First-principles data

rev-vdW-DF2 run on substitutional Pd at a site 5.2 Å below the Rh(110) surface (remark: this method missed its lab check on pure metals) finished: substitutional formation energy E_form (Pd supplied by solid palladium, Rh removed to solid rhodium) = 0.28 eV
r2SCAN meta-GGA run on amorphous Ru80P20 with one Ru atom replaced by Ta, mean value over the sites sampled (remark: not checked against measurements; a learned potential made the glass) finished: E_sub (vs. bulk Ta and bulk Ru) = -1.36 eV
PBEsol on r²SCAN geometries run on Pd on Hf's site in amorphous Hf41Si11N48, mean over sites (remark: not checked against measurements; a learned potential made the glass) finished: E_sub (vs. bulk Pd and bulk Hf) = 2.91 eV
rev-vdW-DF2 run on Pd_Si in TaSi2(10-12) (Si termination, depth 0.4 Å) (remark: this method missed its lab check on pure metals) finished: substitutional formation energy E_form (Pd supplied by solid palladium, Si removed to solid silicon) = 0.58 eV, seg. energy (ref. like site at depth 4.2 Å, negative favors this site) = -0.61 eV
BEEF-vdW on rescaled rev-vdW-DF2 geometries run on Sc_Si defect 4.6 Å beneath the Si/Ti-terminated (131) surface of C54 TiSi2, a < b < c setting (remark: the same calculation in rev-vdW-DF2 missed its lab check on pure metals) finished: substitutional formation energy E_form (Sc supplied by solid scandium, Si removed to solid silicon) = 1.06 eV
r²SCAN+rVV10 on rescaled rev-vdW-DF2 geometries run on substitutional Mg at a site 2.3 Å below the Ru(10-11) surface (remark: the same calculation in rev-vdW-DF2 missed its lab check on pure metals) finished: substitutional formation energy E_form (Mg supplied by solid magnesium, Ru removed to solid ruthenium) = 0.74 eV, seg. energy (ref. like site at depth 4.4 Å, negative favors this site) = 0.10 eV
rev-vdW-DF2 run on Hf in place of one Ni atom in the top plane of the ferromagnetic Ni(111) surface (remark: this method missed its lab check on pure metals) finished: E_f(Hf_Ni) vs. solid Hf and FM bulk Ni = -1.63 eV, seg. energy (ref. like site at depth 4.0 Å, negative favors this site) = -0.42 eV
rev-vdW-DF2 run on Zr in place of one Si atom 1.9 Å below the Co/Si-terminated CoSi2(110) surface (remark: this method missed its lab check on pure metals) finished: substitutional formation energy E_form (Zr supplied by solid zirconium, Si removed to solid silicon) = 0.26 eV, seg. energy (ref. like site at depth 3.8 Å, negative favors this site) = -0.14 eV
r²SCAN+rVV10 on rescaled rev-vdW-DF2 geometries run on one zinc atom incorporated on the silicon sublattice of Ti5Si3 at 2.6 Å below the Si/Ti-terminated (0001) face (remark: the same calculation in rev-vdW-DF2 missed its lab check on pure metals; the slab may have a lower magnetic state) finished: substitutional formation energy E_form (Zn supplied by solid zinc, Si removed to solid silicon) = 1.69 eV, seg. energy (ref. like site at depth 5.1 Å, negative favors this site) = -0.13 eV
RPBE on rescaled rev-vdW-DF2 geometries run on Si-terminated IrSi(011) with one Ir atom 0.6 Å below the surface replaced by Zr, zirconium atom shifts off its nominal site on relaxing, crystal axes b < a < c (remark: the same calculation in rev-vdW-DF2 missed its lab check on pure metals) finished: substitutional formation energy E_form (Zr supplied by solid zirconium, Ir removed to solid iridium) = 0.09 eV
r2SCAN meta-GGA run on Li on W's site in amorphous Ta40W35Si25, mean over sites (remark: not checked against measurements; a learned potential made the glass; only 2 sites gave a value) finished: E_sub (vs. bulk Li and bulk W) = 0.48 eV
RPBE on rescaled rev-vdW-DF2 geometries run on Ta substituting for one Co atom 4.0 Å beneath the (0001) surface of ferromagnetic Co (remark: the same calculation in rev-vdW-DF2 missed its lab check on pure metals) finished: E_f(Ta_Co) vs. solid Ta and FM bulk Co = 0.09 eV
PBEsol on r²SCAN geometries run on amorphous Ni55W45 with one W atom replaced by Ag, mean value over the sites sampled (remark: not checked against measurements; a learned potential made the glass; only 1 site gave a value) finished: E_sub (vs. bulk Ag and bulk W) = 1.37 eV
BEEF-vdW on rescaled rev-vdW-DF2 geometries run on Pd_Mo in MoSi2(10-11) (hexagonal, Si termination, site depth 1.2 Å) (remark: the same calculation in rev-vdW-DF2 missed its lab check on pure metals) finished: substitutional formation energy E_form (Pd supplied by solid palladium, Mo removed to solid molybdenum) = 0.58 eV, seg. energy (ref. like site at depth 4.6 Å, negative favors this site) = -0.94 eV
RPBE on rescaled rev-vdW-DF2 geometries run on antimony replacing one ruthenium atom in the topmost atomic plane of the aluminum/ruthenium-terminated (110) surface of RuAl (remark: the same calculation in rev-vdW-DF2 missed its lab check on pure metals) finished: substitution energy of Sb for Ru (Sb referenced to gas-phase SbH3 minus 3/2 H2, Ru to solid Ru) = -1.76 eV, seg. energy (ref. like site at depth 4.2 Å, negative favors this site) = -2.51 eV
RPBE on rescaled rev-vdW-DF2 geometries run on Sc in place of one Si atom 2.1 Å below the Sc-terminated ScSi(010) surface, axes c < a < b, Sc relaxes off the site (remark: the same calculation in rev-vdW-DF2 missed its lab check on pure metals; a host atom moved far off its site) finished: substitutional formation energy E_form (Sc supplied by solid scandium, Si removed to solid silicon) = 2.81 eV
rev-vdW-DF2 run on substitutional Hf at a site 1.4 Å below the Mo(100) surface (remark: this method missed its lab check on pure metals; run without spin, though it may be magnetic) finished: substitutional formation energy E_form (Hf supplied by solid hafnium, Mo removed to solid molybdenum) = -0.17 eV, seg. energy (ref. like site at depth 4.6 Å, negative favors this site) = -0.09 eV
PBEsol on r²SCAN geometries run on amorphous Ru80P20 with one Ru atom replaced by Ga, mean value over the sites sampled (remark: not checked against measurements; a learned potential made the glass) finished: E_sub (vs. bulk Ga and bulk Ru) = -0.65 eV
rev-vdW-DF2 run on H in place of one Ni atom 3.8 Å below the Ni-terminated δ-Ni2Si(100) surface, axes b < a < c, H sits at the side of the vacancy, whose formation is included (remark: this method missed its lab check on pure metals; the clean slab may be magnetic) finished: substitutional formation energy of H on the Ni site relative to ½ H2(g) and ferromagnetic bulk Ni = 1.76 eV
rev-vdW-DF2 run on TiN(100) surface with one N atom 2.1 Å below it replaced by Al (remark: this method missed its lab check on pure metals; metastable, as a structure with a displaced host atom lies over 1 eV lower) finished: E_sub(Al_N), references solid Al and gaseous NH3 − 3/2 H2 = 7.63 eV
BEEF-vdW on rescaled rev-vdW-DF2 geometries run on Sc_Al in NiAl(100) (Al termination, depth 2.9 Å) (remark: the same calculation in rev-vdW-DF2 missed its lab check on pure metals; the clean slab may be magnetic) finished: substitutional formation energy E_form (Sc supplied by solid scandium, Al removed to solid aluminum) = 0.32 eV
PBEsol on r²SCAN geometries run on amorphous Ni60Nb40 with one Ni atom replaced by La, mean value over the sites sampled (remark: not checked against measurements; a learned potential made the glass; only 2 sites gave a value) finished: E_sub (vs. bulk La and bulk Ni) = 2.54 eV
r2SCAN meta-GGA run on amorphous Pd80Si20 with one Pd atom replaced by Ga, mean value over the sites sampled (remark: not checked against measurements; a learned potential made the glass) finished: E_sub (vs. bulk Ga and bulk Pd) = -0.26 eV
rev-vdW-DF2 run on substitutional Zr at the Ti site 3.1 Å below the Si/Ti-terminated TiSi(210) surface, axes b < c < a (remark: this method missed its lab check on pure metals) finished: substitutional formation energy E_form (Zr supplied by solid zirconium, Ti removed to solid titanium) = -0.14 eV, seg. energy (ref. like site at depth 5.1 Å, negative favors this site) = -0.10 eV